Calculated properties

Si-C oxidation in SiF<sub>3</sub>-CH<sub>2</sub>SiH<sub>3</sub> (SiC or SiCO cluster model) by H<sub>2</sub>O<sub>2</sub> with F⁻, aqueous, 1 mol dm⁻³ preassociated etchant, 3 further water molecules treated explicitly, oxidation in more than one elementary step / ωB97M-V/SMD//B3LYP-D4 (remark: this method missed its lab check; no saddle was found, so a constrained structure stands in for it) / ΔE‡_el (separated reactants → TS1, Si-F bond formation): -24.6 kJ/mol
three-step thermal ALD of Ru on Ru(10-15) using (ethylbenzene)(1,3-cyclohexadiene)Ru, then O<sub>2</sub>, then H<sub>2</sub>, doses: 10 Pa for 2 s then 100 Pa for 10 s then 100 Pa for 10 s, with 5 s purges, PhEt: ethylbenzene, chd: 1,3-cyclohexadiene / a mean-field microkinetic model on rev-vdW-DF2 (worse than guessing on published processes) (remark: this model missed its lab check; every site acts as a step edge in the model; the precursor already loosens a ligand as it lands; the model has no sink for the precursor's carbon, so any that stays limits growth; by-products leave only because the model's crowding weakens their binding; unlimited, CVD-like growth from an endless supply of gas, with solid C favoured; the cycles swing, perhaps falsely, and their mean is taken) / net Ru gain per ALD cycle at a substrate temperature of 200 °C: 46 atoms/nm²
alpha-Al2O3 in R-3c, F on O's site next to Ga on Al's site, charge 0, spin 1/2, about C1 symmetry, nucleus: Ga with 5 O at 1.93 to 2.25 Å, part of the defect and with the most spin / PBEsol on HSE06 geometries (remark: this charge is never the stable one; the isotropic part lacks core polarization) / ⁶⁹Ga isotropic hyperfine coupling: 6843 MHz / axial hyperfine coupling constant b of ⁶⁹Ga (with A∥ = a + 2b): 43.9 MHz
amorphous oxide with a metal composition of In:Ga:Zn = 1:4:1, O atom (of a hydroxyl; neighbours Ga at 1.85 Å (which has 4 O), In at 2.11 Å (5 O); H at 1.020 Å; 1.02 Å from the defect) at interstitial H (charge +1; as a hydroxyl; nearest metals In at 2.4 Å, Ga at 2.5 Å, Ga at 2.6 Å, Ga at 2.8 Å and Ga at 3.0 Å), 1 eV line broadening, absolute energy scale set by the measured peak of ZnO / r2SCAN with a full core hole (remark: such values missed their lab check; a learned potential made the glass) / rising-edge energy at 0.25 Mb in the O K-edge absorption spectrum: 533.55 eV / normalized first moment of the O K-edge XAS spectrum over 528–548 eV: 539.81 eV / O K-edge XAS peak position (1st of 3 peaks): 536.5 eV / E<sub>peak</sub> (O K-edge XAS, 2nd of 3 peaks): 539.8 eV / E<sub>peak</sub> (O K-edge absorption, peak 3 of 3): 543.1 eV
reaction HCl* → Cl* + H* on Ru/Si-terminated CsCl-type RuSi(110) precovered with 6.2 P per nm², supercell area of 0.97 nm² / harmonic transition-state theory on RPBE//rev-vdW-DF2 / log₁₀ of the forward rate constant k<sub>f</sub> (s⁻¹) at 200 °C: 7.5 / log₁₀ of the forward rate constant k<sub>f</sub> (s⁻¹) at 300 °C: 8.2 / log₁₀ of the forward rate constant k<sub>f</sub> (s⁻¹) at 400 °C: 8.7 / common logarithm of the reaction probability per molecule striking the surface from the gas at 300 °C: -7.0
HfZrO4 in Pc, Si on Hf's site next to a vacancy of O, on the O site with 2 Hf + 1 Zr neighbours at a mean 2.11 Å, net spin 1 μB at charge -1 and 0 μB at charge -2 / HSE06 (remark: it has rearranged away from the named sites) / ΔQ (-1/-2): 3.49 amu^½ Å / maximum ionic displacement between the -1 and -2 charge states: 0.39 angstrom
bare (001) surface of monoclinic HfO<sub>2</sub>, C atom (bonded to 3 H and In, and to Hf of the surface) of intact adsorbed InMe3, surface concentration Γ = 0.95 nm⁻² / HSE06 ΔSCF on r2SCAN+rVV10 geometries (remark: its lab check passed, but had no case like this; the surface is metastable, as it has a lower form) / C 1s binding energy (referenced to the vacuum level of the adsorbate-free surface, calibrated to one measured line): 289.01 eV
t-Hf<sub>0.5</sub>Zr<sub>0.5</sub>O<sub>2</sub> (101) slab in vacuum (P42/nmc, 6 cation layers), hkl for a, b, c = 3.6, 3.6, 5.2 Å, Hf and Zr on alternating planes, no adsorbates, 2 Nd_Hf and 1 V_O in each 45 Å² surface cell, dopants in the first subsurface cation layer / LDA on r2SCAN+rVV10 geometries (remark: the same calculation in r2SCAN+rVV10 missed its lab check; the doped film is only metastable; includes the doped film's leaving its phase with the dopants in the middle) / energy of segregation from the centre of the film (negative if favourable): -0.229 eV per Nd
amorphous oxide of In and Ga in the atomic ratio 1:2, O atom (bonded to 1 In and 3 Ga; 3.18 Å from the defect) at interstitial H (charge -1; as H on metal; nearest metals In at 1.9 Å, In at 2.0 Å, Ga at 3.2 Å, Ga at 3.2 Å and In at 3.5 Å) / HSE06 on r2SCAN geometries (remark: such values missed their lab check; a learned potential made the glass; usually not the lowest form at this charge; includes a lasting rearrangement of the glass) / oxygen-17 quadrupolar coupling C_Q: 1.81 MHz
amorphous oxide of Ga and Zn in the atomic ratio 2:1, Ga atom (bonded to 5 O at 1.89 to 1.96 Å), non-defective cell, melt-quench realization 6 / r2SCAN (remark: such values missed their lab check; a learned potential made the glass) / quadrupole interaction constant C_Q of the ⁷¹Ga nucleus: -8.0 MHz / η (EFG): 0.82
atomic I adsorbate on Si-terminated tetragonal MoSi<sub>2</sub>(112) with a preadsorbed C<sub>6</sub>H<sub>6</sub> density of 1.8 per nm², supercell area of 1.65 nm² / rev-vdW-DF2 (remark: an adsorbed state may be short-lived) / adsorbate net charge from Bader charge analysis: -0.46 e / work function change upon adsorption, ΔΦ: 0.25 eV / highest harmonic wavenumber of the adsorbate: 114 1/cm
amorphous oxide with a metal composition of In:Ga:Zn = 2:1:2, O atom (bonded to 1 In and 2 Ga; 3.02 Å from the defect) at an O vacancy (charge +2; the missing O was bonded to 2 In, 1 Ga and 1 Zn; nearest metals Zn at 2.0 Å, Ga at 2.5 Å, In at 2.6 Å, In at 2.7 Å and Ga at 2.8 Å) / r2SCAN (remark: such values missed their lab check; a learned potential made the glass) / oxygen-17 quadrupolar coupling C_Q: 5.32 MHz / η (EFG): 0.32
amorphous oxide of In and Ga in the atomic ratio 1:1, O atom (neighbours Ga at 1.83 Å (which has 4 O), In at 2.06 Å (5 O), In at 2.26 Å (5 O); 3.36 Å from the defect) at an O vacancy with one H 3.7 Å away (charge -1; as H on metal; the missing O was bonded to 1 In and 2 Ga; the metals nearest to the vacant site are In at 1.5 Å, In at 2.0 Å, In at 2.4 Å, In at 3.3 Å and Ga at 3.3 Å) / r2SCAN (remark: such values missed their lab check; a learned potential made the glass; it may ionize in a larger cell; metals trap two of the electrons, and in HSE06 such forms are almost never as stable as charge +1) / oxygen-17 quadrupolar coupling C_Q: 4.13 MHz / η (EFG): 0.56
2H-MoS<sub>2</sub>, F at the S position, net magnetization 0 μB (q = +1), 1 μB (q = 0) / HISS / ΔQ (+1/0): 2.43 amu^½ Å / maximum ionic displacement between the +1 and 0 charge states: 0.31 angstrom
CH3OH adsorbed on Mo(110) precovered with 1.1 PhMe per nm², supercell area of 1.75 nm² / rev-vdW-DF2 (remark: this method missed its lab check on clean surfaces; the clean surface's cell may differ in width) / ΔE<sub>ads</sub> relative to the clean surface (positive = weaker adsorption): 0.09 eV
(001)Ge/GeO<sub>2</sub> structure, O atom (bonded to 2 Ge at 1.69 to 1.88 Å with an angle of 122°; 1.9 Å from the defect's centre; 5.3 Å into the amorphous GeO2 from the interface) at a Ge dangling bond (backed by three O) (charge -1; 3.4 Å into the amorphous GeO2 from the interface) in a stack / HSE06 ΔSCF (remark: atoms' shifts narrowly missed their lab check; one small model of the interface) / O 1s core-level shift with respect to the mean binding energy in the interior of a-GeO<sub>2</sub> without the defect: -2.16 eV
Al on Si's site with added H near the interface of nitrided SiO2 on 4H-SiC(11-20), d = 2.1 Å into 4H-SiC from interface 1 / HSE06 (remark: one site in one model; the passivant doesn't stay bonded at the defect; its depth differs with its charge; this method missed its lab check) / Fermi-contact term A<sub>iso</sub> for H-1, atom of highest spin density, q = -1: 1232.9 MHz
gas-phase silylation reaction MoO<sub>2</sub>I<sub>2</sub> + SiH<sub>2</sub>Cl<sub>2</sub> → MoO<sub>2</sub>(SiHCl<sub>2</sub>)I + HI / ωB97X-D3(BJ) (remark: a species has a lower, rearranged form) / newly formed Mo–Si bond distance in product 1: 2.53 angstrom / MBO(Mo–Si) for the new bond in the first product: 0.88 / Hirshfeld stockholder charge on the first product's molybdenum atom: 0.70 e
amorphous Ga-Zn oxide (Ga:Zn = 1:2), Ga atom (bonded to 4 O; 2.92 Å from the defect) at interstitial H (charge -1; as H on metal; nearest metals Zn at 1.6 Å, Zn at 1.7 Å, Zn at 2.3 Å, Zn at 2.5 Å and Ga at 2.9 Å) / LAK on r2SCAN geometries (remark: such values missed their lab check; a learned potential made the glass; usually not the lowest form at this charge) / quadrupole interaction constant C_Q of the ⁷¹Ga nucleus: 15.5 MHz
Ir atom inserted into amorphous GeSe, net charge +3, mean of per-cell minimum-energy sites / r2SCAN (remark: a learned potential made the glass) / Bader charge of Ir: -0.30 e / total magnetization: 0.0 μB
the product complex of the gas-phase ligand exchange WH2Cp2 + BCl3 → WHCp2Cl + BHCl2, singlet / ωB97X-D3(BJ) / W–H separation for the bond that undergoes scission in the reaction: 4.74 angstrom / Mayer bond index of the W-H bond that the reaction cleaves: 0.00 / B–Cl separation for the bond that undergoes scission in the reaction: 2.00 angstrom / Mayer bond index of the B-Cl bond that the reaction cleaves: 0.74 / tungsten–chlorine distance for the bond that the reaction forms: 2.48 angstrom / bond order (Mayer) of the W–Cl bond formed on going from reactants to products: 0.58
diamond cubic Si in Fd-3m, In on Si's site next to Te on Si's site, charge 0, spin 1/2, about C3v symmetry, nucleus: Te with 3 Si at 2.60 to 2.61 Å and 1 In at 2.85 Å, part of the defect, 2.6 Å from the atom with the most spin / r2SCAN on HSE06 geometries (remark: the cell is far too small for this state; the isotropic part lacks core polarization; in a test radical the isotropic part was over 25% off the all-electron value) / A<sub>iso</sub>(¹²⁵Te): -2188 MHz / anisotropic ¹²⁵Te hyperfine constant b (A∥ = a + 2b): -34.6 MHz
Rh in #225, foreign Al atom on the (111) crystal face, Al adsorbed against a close-packed step (type B, triangular microfacet), adatom spacing 8.0 Å along the step, unreconstructed vicinal (332) with 12.3 Å terraces / PBEsol (remark: converged only to about 0.04 eV) / work-function shift Δφ with respect to the clean surface: -0.02 eV
six-coordinate site of α-AlF<sub>3</sub>(01-12), reaction Al(acac)* + 2 F* → Al vacancy + AlF2(acac)(g) at a top Al atom (originally bonded to 6 F), 1.92 nm² supercell / HSE06-D3(BJ)//r2SCAN+rVV10 (remark: not checked against measurements) / energy cost of releasing the etch product from the surface into the gas phase: 5.33 eV
rutile SnO2 in P42/mnm, Cr on Sn's site, neutral, 2 unpaired electrons, 1e20 defects/cm³ / PBEsol (partly with r2SCAN force constants) + T-matrix and Boltzmann transport (remark: the same calculation in r2SCAN missed its lab check; leaves out scattering by the defect's spin or reorientation; sensitive to a small gap between the defect's levels) / average phonon-defect relaxation rate 1/τ at 1.5 THz, force-constant change only: 0.65 ns⁻¹ / average phonon-defect relaxation rate 1/τ at 2 THz, force-constant change only: 2.1 ns⁻¹ / average phonon-defect relaxation rate 1/τ at 3 THz, force-constant change only: 19 ns⁻¹ / average phonon-defect relaxation rate 1/τ at 4 THz, force-constant change only: 32 ns⁻¹ / average phonon-defect relaxation rate 1/τ at 6 THz, force-constant change only: 44 ns⁻¹ / average phonon-defect relaxation rate 1/τ at 8 THz, force-constant change only: 110 ns⁻¹
Zn at the coincidence interface of Mo(110) with N-terminated TiN(111), substituting on the most open Mo site, one solute atom per 0.98 nm², matched at 14:13 surface cells, rotated by 0.8°, TiN strained by 0.2% and -2.7% / r2SCAN (remark: not checked against measurements; an idealized interface, with no sites tried inside the TiN) / energy of the segregated solute minus that of the solute on a substitutional site in bulk Mo: -0.19 eV
the reaction Hf(CH3O)(MeCp)2(CH2)* → Hf(CH3O)(MeCp)2* + CH2* on Si-terminated HfSi(210) (axes b < c < a) / rev-vdW-DF2 (remark: this method missed its lab check) / E<sub>a</sub> from the adsorbed reactant: 1.13 eV
indium interstitial close to the amorphous HfO<sub>2</sub>/amorphous In<sub>3</sub>GaZn<sub>2</sub>O<sub>8</sub> interface, 5.3 Å into the amorphous HfO2 from interface 1, bonded to 6 O at charge +3, bonded to 1 Hf + 4 O at charge +1 / TASK (remark: one site in one model; shallow levels aren't counted; includes a wider rearrangement of the stack; the defect moves or rebonds away from this site; its depth differs with its charge) / thermodynamically stable charge state with E<sub>F</sub> at the valence band maximum of amorphous In<sub>3</sub>GaZn<sub>2</sub>O<sub>8</sub>: 3 e / q at E<sub>F</sub> = E<sub>CBM</sub> of amorphous In<sub>3</sub>GaZn<sub>2</sub>O<sub>8</sub>: 1 e
clean anatase TiO<sub>2</sub>(101) surface, ordered monolayer of the sulfonic acid C10H5F17O3S (R-SO3H → RSO3* + H*, R = 1H,1H,2H,2H-perfluorodecyl, H* on a surface anion), areal density 2.07 nm⁻², 2-molecule supercell / optB88-vdW on rev-vdW-DF2 geometries (remark: not checked against measurements) / per-molecule reaction energy ΔE<sub>r</sub> (from the uncoated surface and gaseous reactant, ΔE<sub>r</sub> < 0 favorable): -2.96 eV
β-Ga<sub>2</sub>O<sub>3</sub>, complex of a Ga vacancy defect and Mg at the Ga position, Ga sites: CN = 4 to O, d<sub>avg</sub> = 1.84 Å, and CN = 6 to O, d<sub>avg</sub> = 2.00 Å, M = 2 μB (q = -2), 1 μB (q = -3), metastable at q = -2 / r2SCAN (remark: the pair isn't bound at some charges; an unsure charge correction; its two charges lie on unlike sites; from an extrapolated curve; such barriers missed their lab check, and real ones can be far lower) / classical thermal barrier for electron capture from the 1D configuration-coordinate model, starting charge state -2: 0.25 eV
planar-constrained hexagonal h-AlN with 4.17% of the cations replaced by Sb, σ = 0, single SQS configuration, Al<sub>46</sub>Sb<sub>2</sub>N<sub>48</sub> / HSE06 on r2SCAN+rVV10 geometries (remark: not checked against measurements) / ΔE<sub>v</sub> relative to wurtzite (anion alignment): 0.92 eV / LUMO level relative to the wurtzite phase's LUMO, aligned at the anions: 0.27 eV
bare InAs(001)-β2(2×4), reaction PH2C(CH3)3(g) → PHC(CH3)3* + H* (dissociative adsorption) at the two atoms of one dimer (bare As and bare As), first-layer dimer, supercell area 2.96 nm² / r2SCAN+rVV10 (remark: the adsorbed state is at another site) / zero-point energy correction to the activation energy from the adsorbed state: -0.12 eV / zero-point correction to E<sub>ads</sub> before reaction: 0.02 eV